{"formula": "monoclinic HfO2", "case": "Ag at the Hf position (AgHf), charge 0, spin 1/2, about C1 symmetry, nucleus: Hf with 7 O at 2.04 to 2.26 Å, 2.1 Å from the atom with the most spin", "xc": "DD-PBE0 on HSE06 geometries", "integrated spin magnetization in the atom's Voronoi volume [electrons]": -0.007}
{"formula": "Ir(111) slab with a p(2×2) array of O adatoms in threefold fcc positions (¼ monolayer)", "case": "Cl atom (bonded to Mo; Cl-Mo 2.26 Å; one of 2 alike) of intact adsorbed MoCl5, adsorbed at a surface density of 0.98 × 10¹⁴ per cm²", "xc": "r2SCAN ΔSCF on r2SCAN+rVV10 geometries", "remark": "its lab check passed, but had no case like this; may be in another magnetic state; at best metastable, as a reacted form is lower; a bond of the surface opens", "Cl 2p3/2 binding energy (referenced to the Fermi level, calibrated to one measured line) [eV]": 197.22}
{"formula": "W substituting for Ru at the Σ3 (111)[1-10] symmetric tilt grain boundary in CsCl-type RuAl", "case": "6.49 solute atoms per nm²", "xc": "r2SCAN + Landauer transport", "remark": "this method missed its lab check on pure metals' clean boundaries; may not be converged", "solute contribution to the specific grain boundary resistance [fΩ m²]": 1.22, "ASR (area-specific resistance) [fΩ m²]": 2.72, "average electron reflection coefficient [%]": 79.1, "area-normalised Landauer conductance, G/A [×10¹⁵ S/m²]": 0.2903}
{"formula": "W(110) (clean surface)", "case": "surface W atom (bonded to H and 10 W; level with the adsorbate-free surface's top heavy atom; one of 2 alike) beside the adsorbed product of the step NH3 → NH2* + H* (NH3 dissociates at a bond to H), adsorbed at a surface density of 0.88 × 10¹⁴ per cm²", "xc": "RPBE ΔSCF on r2SCAN+rVV10 geometries", "remark": "its lab check passed, but had no case like this; the product may have lower forms", "W 4f7/2 binding energy (referenced to the Fermi level, calibrated to one measured line) [eV]": 31.18, "E_B(W 4f7/2) − E_B(substrate W 4f7/2) [eV]": -0.21}
{"formula": "pristine AlN(10-10)", "case": "surface N atom (bonded to 3 Al, and to Hf of the adsorbate; level with the adsorbate-free surface's top heavy atom) beside intact adsorbed Hf(NMe2)4, adsorbed at a surface density of 0.59 × 10¹⁴ per cm²", "xc": "r2SCAN ΔSCF on r2SCAN+rVV10 geometries", "remark": "its lab check passed, but had no case like this; partly dissociated, with a bond stretched by over 18%", "N 1s BE (vs. E_vac of the adsorbate-free surface, one-point calibration to experiment) [eV]": 400.87, "E_B(N 1s) − E_B(substrate N 1s) [eV]": -0.24, "initial-state N 1s chemical shift referenced to the substrate signal [eV]": -0.16, "final-state contribution to the N 1s core-level shift relative to the substrate peak [eV]": -0.08}
{"formula": "an Al vacancy near the interface of SiO2 on the polar faces of Al0.25Ga0.75N", "case": "3.9 Å into the Al0.25Ga0.75N from interface 2, the N face, (000-1), of Al0.25Ga0.75N against SiO2, at a site bonded to 4 N", "xc": "HISS", "remark": "one site in one model; a metastable level in HSE06; the same calculation in HSE06 missed its lab check", "trap energy E_T − E_V for the 0/-1 transition, with respect to the Al0.25Ga0.75N valence band [eV]": 2.13}
{"formula": "a shorted capacitor of polar (Pca21) Hf0.5Zr0.5O2 (001) between W(110) electrodes", "case": "8 cation planes thick, ordered alloy, bcc W strained to fit the film, abrupt single-domain model, polarization counted from cubic fluorite, with 1/2 O removed and 1/2 F added for each outermost cation at its top interface, at the bottom electrode", "xc": "PBEsol with a finer k-mesh on r2SCAN+rVV10 geometries", "remark": "the same calculation in r2SCAN+rVV10 missed its lab check; includes any change in the interface's bonding", "change in electron Schottky barrier height on polarization reversal (P away from minus toward the electrode) [eV]": -0.43}
{"formula": "RuOF4(a) → RuF4(a) + O(a) on the Ru(0001) surface with a preadsorbed oxygen density of 9.8 atoms/nm²", "case": "in-plane cell area 1.02 nm²", "xc": "harmonic transition-state theory on RPBE//rev-vdW-DF2", "remark": "the layer rearranges into a higher form than its reference, and a lower one may exist; may be too fast, as any rise to the separated fragments isn't counted", "log10(k_f/s⁻¹) at 200 °C": 6.4, "log10(k_f/s⁻¹) at 300 °C": 7.5, "log10(k_f/s⁻¹) at 400 °C": 8.2}
{"formula": "hydroxyl-terminated monoclinic ZrO2(001) with 7.5 bridging OH/nm², loaded with 0.9 HF/nm²", "case": "surface area of 1.07 nm² per cell", "xc": "r2SCAN+rVV10", "number of cleaved back bonds in the supercell": 0}
{"formula": "Mn-segregated Ru(0001)/TiN(001) coincidence interface", "case": "most favorable segregation site, 1 solute per 1.01 nm², supercell with 16:11 surface cells, rotation angle 4.3°, in-plane strains in TiN of 3.1% and -0.2%", "xc": "r2SCAN meta-GGA", "remark": "an idealized interface, with no sites tried inside the TiN", "nearest Ru neighbour distance from the Mn solute [Å]": 2.53, "nearest N neighbour distance from the Mn solute [Å]": 2.71, "nearest Ti neighbour distance from the Mn solute [Å]": 2.81, "Mn solute charge from Bader analysis [e]": 0.64, "Hirshfeld magnetic moment of the Mn solute [Bohr magnetons]": 3.42, "atomic volume of the Mn solute (Voronoi) [Å3]": 13.8}
{"formula": "strontium-doped Hf0.5Zr0.5O2 in the polar Pca2_1 phase, Sr on 3.12% of cation sites with compensating V_O on 1.56% of O sites", "case": "(001) layer under equibiaxial strain of +3%, one Zr16Hf15SrO63 special quasi-random cell, domain-wall-free switching through Pbcm with oxygen displaced across the cation layers", "xc": "DFT (PBEsol)", "remark": "the same calculation in r2SCAN+rVV10 missed its lab check; real films switch at far lower fields", "theoretical intrinsic coercivity from the steepest slope of the polarization-reversal path, forward [MV/cm]": 15.8, "intrinsic switching field from the maximum slope of the energy path, backward [MV/cm]": 15.7}
{"formula": "gaseous Y(NHMe)3", "case": "name: tris(methylamido)yttrium", "xc": "PBE0-D3(BJ)//ωB97X-D3(BJ)", "remark": "not checked against measurements", "IP_vert [eV]": 7.27, "adiabatic ionization energy [eV]": 7.15, "AEA [eV]": 0.32, "negative-ion vertical detachment energy [eV]": 0.62}
{"formula": "α-cristobalite SiO2(101) with 4.9 Si-H per nm²", "case": "C atom (in C5H9O2; bonded to 2 C and O) of reacted acetylacetone (enol) (turned into C5H9O2 (with H from the slab, on Si)), coverage 0.61 per nm²", "xc": "r2SCAN on r2SCAN+rVV10 geometries", "remark": "other products may be lower", "atoms-in-molecules (AIM) charge on C in the ground state [e]": 0.37, "Q_Bader of C (final state, incl. core-hole charge) [e]": -0.60, "adsorbate's uptake of Bader electrons in response to core ionisation (overstates the charge transfer)": 0.07}
{"formula": "unsupported (112) nanosheet comprising 8 cationic layers of t-Hf0.5Zr0.5O2 (P42/nmc)", "case": "top and bottom each with 1 NH instead of O per 37 Å² cell, alternating atomic layers of Hf and Zr, (hkl) in the 3.6 × 3.6 × 5.2 Å setting", "xc": "one-shot HSE06 on r2SCAN+rVV10 orbitals and geometries", "remark": "not checked against measurements; it may have no barrier to the lower form; sensitive to the arrangement of H; only metastable; the k-mesh can miss a band edge", "E_ea relative to the bulk conduction-band edge (mean of both sides) [eV]": 1.27}
{"formula": "silicon–chlorine bond cleavage by HF in aqueous media on a halogen-etched silicon surface modeled as a Si(SiH3)3–Cl cluster", "case": "with 4 extra explicit water molecules and 1 M etchant, via a direct route with no adduct, other than the lowest route identified", "xc": "PBE0-D3(BJ)/SMD//B3LYP-D4", "remark": "this method missed its lab check", "effective activation Gibbs energy at 25 °C (maximum rise above the lowest preceding minimum, reactants included) [kJ mol⁻¹]": 43.8}
{"formula": "InGaZnO4 (indium gallium zinc oxide)", "sg": "P2/m, monoclinic", "case": "Hf-vacancy pair (HfIn–VGa), cation-ordered model, 6-fold O-coordinated In site, mean neighbour distance 2.19 Å, spin moment 3 μB at charge +3 and 2 μB at charge +2", "xc": "r2SCAN meta-GGA", "remark": "the same atoms are lower as another defect; the spin is unsure; the carrier changes its orbital on the way; one charge would lose its carrier to a band; one vibration describes it poorly; from an extrapolated curve; such barriers missed their lab check, and real ones can be far lower", "classical barrier for electron capture at charge state +3 (configuration-coordinate diagram) [eV]": 1.54, "activation barrier for capture of an electron at charge +3, Marcus model [eV]": 0.94, "classical barrier to hole trapping by the defect in charge state +2, from configuration-coordinate curves [eV]": 0.28, "Marcus barrier for valence-band hole capture by the +2 charge state [eV]": 0.27}
{"formula": "3C-SiC(001) 2×1 covered by H", "case": "reaction SiCl2(g) + H* → SiHCl2* (insertion in a surface bond) at a surface Si atom, A = 1.52 nm² per surface cell", "xc": "r2SCAN+rVV10", "remark": "not checked against measurements", "activation energy with respect to the adsorbed reactant [eV]": 0.53, "E_TS relative to separated reactants [eV]": 0.08, "reverse barrier [eV]": 1.81, "overall reaction barrier, maximum energy rise from any state to a subsequent state [eV]": 0.53}
{"formula": "initially bare Mo(100), then modified (added S: 1.3 per nm²)", "case": "recoil ejection of S from the surface, kick along the outward normal to the S atom, which has 5 S-Mo bonds to the surface and is outermost, 0.79 nm² cell at 0 K, one trajectory after a recoil of 7.391 eV", "xc": "r2SCAN molecular dynamics", "change in potential energy ΔU at t = 8.2 fs [eV]": 0.96, "change in potential energy ΔU at t = 17.5 fs [eV]": 2.86, "change in potential energy ΔU at t = 26.94 fs [eV]": 4.41, "change in potential energy ΔU at t = 41.97 fs [eV]": 5.73, "change in potential energy ΔU at t = 62.26 fs [eV]": 6.31, "change in potential energy ΔU at t = 87.19 fs [eV]": 6.65}
{"formula": "NiSi2 (nickel silicide)", "sg": "Fm-3m, cubic", "case": "dissolved Pt, chemical-potential range limited by precipitation of the pure elements or by vacancies forming spontaneously, without other compounds as competing phases", "xc": "RPBE on r2SCAN geometries", "remark": "not checked against measurements", "equilibrium E_a for interstitial diffusion from the ground-state site, Ni-rich [eV]": 4.19, "equilibrium E_a for interstitial diffusion from the ground-state site, Si-rich [eV]": 3.83}
{"formula": "oxygen-deficient, aluminum-doped ZrO2 in the polar Pca21 structure (compensating vacancies on 1.56% of O sites, dopants on 6.25% of cation sites and filling adjacent cation layers one by one along the c axis)", "case": "mechanically free, Zr30Al2O63 cell, lowest of the unconstrained pathways found for reversing the polarization of 32 formula units", "xc": "r2SCAN+rVV10", "V/N_cation at the transition state [Å3]": 33.78, "calculated band gap E_g (at the transition state) [eV]": 4.39}
{"formula": "rearranged, fluorinated (10-10) surface of wurtzite ZnO with fluorine on it, after adsorbing 1.5 molecules of HF per square nanometer", "case": "surface area of 1.34 nm² per cell", "xc": "r2SCAN+rVV10", "remark": "a rebuilt layer, which a real surface needn't reach", "average Bader charge before modification on lifted surface O bonded to 2 added H [e]": -1.28, "mean Bader charge after the modification, lifted surface O bonded to 2 H of the added atoms [e]": -1.25, "mean bond length before surface treatment for the retained back bonds to zinc of a lifted surface oxygen atom binding 2 added H [Å]": 1.995, "mean intact O–Zn back-bond length after modification for a raised surface O atom bound to 2 added H [Å]": 2.210}
{"formula": "amorphous phase of In-Ga-Zn-O with 3:1:1 cation stoichiometry", "case": "Ga atom (bonded to 5 O; 3.18 Å from the defect) at an O vacancy holding one H (charge +1; as H on metal; the missing O was bonded to 3 In and 1 Zn; nearest metals In at 2.1 Å, In at 2.2 Å, Zn at 2.2 Å, In at 2.4 Å and Ga at 2.9 Å)", "xc": "HSE06 on r2SCAN geometries", "remark": "such values missed their lab check; a learned potential made the glass", "⁷¹Ga quadrupolar coupling constant C_Q [MHz]": 10.8}
{"formula": "free-standing wz-GaN(0001) (bulk space group P6_3mc, thickness of 6 cation layers)", "case": "2×2 cell (35 Å²), adsorbed ion pairs at 2 per cell, F⁻ on the positive face, H⁺ on the negative face", "xc": "r2SCAN+rVV10", "remark": "not checked against measurements", "mean bond distance from N to its 3 nearest-neighbor cations at the surface the polarization points away from [Å]": 1.86, "average Bader charge of N bonded to 3 cations at the negative polar face [e]": -1.56, "⟨d(M–NH)⟩ for μ_3-NH on the P− face [Å]": 1.95, "⟨q_Bader⟩ for NH coordinated by 3 cations on the negative polar face [e]": -1.08}
{"formula": "amorphous InZnO_x (In/Zn = 5/1)", "case": "O atom (bonded to 2 In and 2 Zn; 3.04 Å from the defect) at an O vacancy (charge +2; the missing O was bonded to 2 In and 1 Zn; nearest metals Zn at 2.1 Å, In at 2.5 Å, In at 2.5 Å, Zn at 2.6 Å and In at 3.4 Å)", "xc": "LAK on r2SCAN geometries", "remark": "such values missed their lab check; a learned potential made the glass", "¹⁷O NMR quadrupolar coupling parameter C_Q [MHz]": -2.91}